First-principles data

TaNbCrRu in P4mm, (110) surface, 10.9 Å film / DFT (LDA) / density of states within about 0.2 eV of the Fermi level 1.016 states/eV per atom
Ge2Hf2NbTa in Immm / N12 / density of states within about 0.2 eV of the Fermi level 0.484 states/eV per atom